When trigonal InPtS₄ (P3̄m1, No. 164) is calculated with r2SCAN+rVV10, the calculated energy gap is 0.83 eV.
We ran r2SCAN+rVV10 on monoclinic ScGeF₇ (P2₁, No. 4) and found that its calculated energy gap is 6.29 eV.
We ran B3LYP on triclinic Ti₃AlYCa₃O₁₂ (P1, No. 1) and found that its calculated energy gap is 4.51 eV.
When orthorhombic Li₅AsO (Pnma, No. 62) is calculated with r²SCAN, the calculated energy gap is 2.10 eV.
We ran DD-r2SCANH with spin-orbit coupling on double perovskite MoZnBa₂O₆ and found that its calculated energy gap is 4.21 eV.
Experimentally, LaF3 (P-3c1) has a band gap of 9.7 eV. When LaF3 (P-3m1) is calculated with DD-RSH-CAM with spin-orbit coupling, the calculated energy gap is 12.86 eV.
When Sr2Bi2O7 (Imma) is calculated with HSE06, the calculated energy gap is 1.66 eV.
When trigonal SnAlIn (P3̄m1, No. 164) is calculated with r²SCAN, the calculated energy gap is 0.00 eV.
We ran r2SCANh on LiLuZnWO6 (P21) and found that its calculated energy gap is 4.59 eV.
When orthorhombic B₂SO₆ (Ibam, No. 72) is calculated with HSE06, the calculated energy gap is 8.87 eV.
Experiment gives GaSb0.5As0.5 (alloy, F-43m) a band gap of 0.81 eV. When chalcopyrite GaSb₀.₅As₀.₅ is calculated with G0W0 with spin-orbit coupling, the calculated energy gap is 0.93 eV.
When calcite-type cobaltous carbonate is calculated with HSE06, the calculated energy gap is 4.38 eV.